DFT results

Formula & Case & Functional & Remark & Result \\
\hline
Sn segregated to the coincidence interface between Mo(110) and TiN(001) & areal solute density 1/0.84 nm⁻², commensurate 12:10 surface cells, θ = 26.2°, ε(TiN) = -1.9%, -4.1% & DFT (r2SCAN) & not checked against measurements; an idealized interface, with no sites tried inside the TiN; the fracture surfaces are metastable & ΔE$_{seg}$ (free surface) for a solute moving from a bulk Mo substitutional site onto the Mo fracture surface, negative if bound -2.77 eV \\
pair of neutral Ag and La atoms in vacuum & lowest-lying state found, measured from the free-atom dissociation limit & scalar-relativistic Hartree-Fock & not checked against measurements & interaction energy at a separation of 2.4 Å 1.290 eV \\
loss of H⁺ and H$_2$O from [Fe(C$_2$H$_5$NO$_2$)(OH)(H$_2$O)$_4$]²⁺ to give [Fe(C$_2$H$_4$NO$_2$)(OH)(H$_2$O)$_3$]⁺ in aqueous solution & ligand, in any protonation state: glycinate & ωB97M-V/SMD//B3LYP-D4 with no outer waters and a literature proton hydration energy & this method missed its lab check; the method's mean absolute error on like measurements is 4.1 log units & ionisation constant pKa at 25 °C -1.8; standard-state reaction Gibbs free energy (25 °C) -10.3 kJ mol⁻¹ \\
[CrO$_2$F$_3$(OH)]²⁻ dissolved in water & singlet octahedral complex & B3LYP-D4/C-PCM with 12 explicit outer waters & - & mean bond length ⟨Cr–F⟩ 2.039 angstrom; ⟨r(Cr–O$_{oxo}$)⟩ 1.585 angstrom; ⟨r(Cr–O$_{OH}$)⟩ 1.797 angstrom; number of hydrogen bonds donated to outer-sphere water molecules 1; number of hydrogen bonds donated to the solute by outer-shell water molecules 7 \\